Compound  Symmetry  System  Functional  Remark  Result
FeAl2O4  I41/amd  -  r²SCAN+U  -  Fe RMS displacement per axis at 0 K 0.042 Å; Al RMS displacement per axis at 0 K 0.043 Å; O RMS displacement per axis at 0 K 0.050 Å
Cu1 F1 Nb2 O6 Sr1  I4̄m2, #119  holes  HSE06 + SOC  The holes are so heavy that they may hop rather than move in bands, which the calculation assumes  thermopower at 600 K for a doping level of 1e+18 cm⁻³ 784 μV/K; thermopower at 600 K for a doping level of 1e+19 cm⁻³ 586 μV/K; thermopower at 600 K for a doping level of 1e+20 cm⁻³ 388 μV/K; thermopower at 600 K for a doping level of 1e+21 cm⁻³ 192 μV/K
NaGaTe2  I4/mcm  -  r²SCAN and r²SCAN+rVV10  -  ε_∞ 8.35; ε_ion 7.78; refraction index 2.89; n_max − n_min 0.478; below-gap reflectance 0.236; electronic polarizability 19.2 Å³ per formula unit
rock-salt BaSe  -  at 600 K  r²SCAN+rVV10  -  ω at 50% κ_ph accumulation 59 1/cm; ω at 90% κ_ph accumulation 95 1/cm
GeAs2Se4  R-3m  -  r²SCAN+rVV10  -  E_hull 73 meV atom⁻¹; cohesive energy of the solid 3.12 eV atom⁻¹; mass density 5.63 g/cm3
Ba3 Hf2 Mo1 O9  C2/m, #12  -  r²SCAN+U  -  shortest Mo–O bond length 2.02 Å; shortest Hf–O bond length 2.06 Å; shortest Ba–O bond length 2.88 Å
ordered Ba₀.₇₅Sr₀.₂₅Te  Cmmm, #65  -  r²SCAN+rVV10  -  average phonon frequency of the Ba atoms 84 1/cm; average phonon frequency of the Sr atoms 96 1/cm; average phonon frequency of the Te atoms 84 1/cm
Ge1 Hg2 O4  Fddd, #70  -  r²SCAN+rVV10  without LO-TO splitting  maximum zone-center phonon frequency (no LO-TO splitting) 780 1/cm
Ag1 La5 Te8  I4̄, #82  -  r²SCAN and r²SCAN+rVV10  has imaginary modes  ε_∞ 11.0; refraction index 3.31; n_max − n_min 0.060; below-gap reflectance 0.287; electronic polarizability 81.9 Å³ per formula unit; max. polar LO freq. 165 1/cm
ZnSeO₃·H₂O  P2₁/c, #14  -  r²SCAN+rVV10  -  average phonon frequency of the Zn atoms 167 1/cm; average phonon frequency of the H atoms 1695 1/cm; average phonon frequency of the Se atoms 257 1/cm; average phonon frequency of the O atoms 424 1/cm
As1 Li1 Mg1  F4̄3m, #216  -  DFT-HSE06  -  ε_∞ 6.95; refraction index 2.64; n_max − n_min 0.000; below-gap reflectance 0.202; electronic polarizability 9.29 Å³ per formula unit
Ca3BiAs  Pmmn  electrons  r²SCAN + SOC  The undoped crystal's own electrons and holes change the coefficient by 10 μV/K or more up to 10¹⁹ per cm³ at 900 K, and the second set's often at heavier doping and lower temperature too. Those values hang on the gap, and on giving electrons and holes the same relaxation time. r2SCAN usually makes a gap too narrow. HSE06 gives these bands a gap of 0.90 eV  maximum S²σ/τ at room temperature 17 ×10¹⁰ W/(m K² s); maximum S²σ/τ at 600 K 38 ×10¹⁰ W/(m K² s); maximum S²σ/τ at 900 K 54 ×10¹⁰ W/(m K² s)